Computed values

Task: estimate the r2SCAN+rVV10 result for SrCaSn4Se6 in C2/m (remark: doubtful: it includes the strain energy of another functional's geometry).
Answer: energy relative to the composition-weighted average of CaSn₂Se₃ and SrSn₂Se₃ in their Immm forms -0.522 meV atom⁻¹